bare Ru(0001) surface, reaction RuO4 → RuO3* + O* at a full inhibitor layer of 1,2,4-triazole (bound by triazole → C2H3N3*; 3.8 per nm²), less one molecule per cell,, 1.57 nm² periodic slab model by rev-vdW-DF2//r2SCAN+rVV10 (remark: not checked against measurements) -> reaction energy (from the separated reactants to the adsorbed products) -4.71 eV
loss of one Cl atom from adsorbed SiH₃Cl to the Si/Ti-terminated Ti₅Si₃(0001) surface, leaving SiH₃* and Cl* by RPBE//rev-vdW-DF2 (remark: not checked against measurements; its magnetic state may differ from rev-vdW-DF2's; the program warned about an electronic state) -> reaction energy (each species adsorbed separately) -1.33 eV
decomposition of surface-bound CH₃CH₂CH₂ to surface-bound CH₃CHCH₂ and hydrogen adatom on Mo(111) by rev-vdW-DF2 (remark: not checked against measurements) -> reaction energy (each species adsorbed separately) -0.40 eV
SiO₂(101) surface in the α-cristobalite phase with a silanol number of 4.9 OH/nm² (single silanols), etch step (*O)3HfF + HCl(g) → (*O)2HfClF···*OH (HCl adding across the Hf-O back bond; Hf in place of the reacting Si atom), lateral cell size: 1.63 nm² by rev-vdW-DF2//r2SCAN+rVV10 (remark: not checked against measurements) -> reaction energy (from the separated reactants to the product) -0.59 eV, reaction energy (from the separated reactants to the product, at the best site found) -0.88 eV
the reaction CH2C(CH2)NCCHN* → CH2C(CH2)NC* + HCN* on Ni-terminated δ-Ni2Si(100) (axes b < a < c) by r2SCAN+rVV10//rev-vdW-DF2 (remark: not checked against measurements) -> reaction energy (each species adsorbed separately) 0.15 eV
the reaction N2H4* → NH2NH* + H* on Cu(111) by r2SCAN+rVV10//rev-vdW-DF2 (remark: not checked against measurements) -> reaction energy (each species adsorbed separately) -0.19 eV
amorphous Al₂O₃ with 7.2 OH per 100 Å² of surface, reaction [C5H7O2]* + Mo(cht)(CO)3 → [C5H7O2]Mo(cht)(CO)2* + CO (Mo(cht)(CO)3 = tricarbonyl(cycloheptatriene)molybdenum) at a full inhibitor layer of acetylacetone (enol) (bound by Hacac + OH* → C5H7O2* + H2O; 3.6 per nm²), 1.11 nm² periodic slab model by optB88-vdW//r2SCAN+rVV10 (remark: not checked against measurements; one patch of a glass that a learned potential made; the separated products may be too high; the slab has a lower form) -> reaction energy (from the separated reactants to the separated products) 1.18 eV
reaction Cu(hfac)(vtms)* → Cu(hfac)* + vtms* on Al-terminated θ-CuAl2(001), hfac: hexafluoroacetylacetonate, vtms: vinyltrimethylsilane, SiC5H12 by rev-vdW-DF2 (remark: this method puts whole depositions too far uphill) -> reaction energy (each species adsorbed separately) -1.00 eV